{"formula": "Li6NBr3", "sg": "C2/m", "xc": "MS2", "remark": "doubtful: it includes the strain energy of another functional's geometry", "relative energy vs. the I4/m polymorph [meV per atom]": -5.83}
{"formula": "cubic PbTiO3", "sg": "Pm-3m, No. 221", "case": "started as Pm-3m", "xc": "PBE", "relative energy vs. the I4/m polymorph [meV per atom]": 42.08}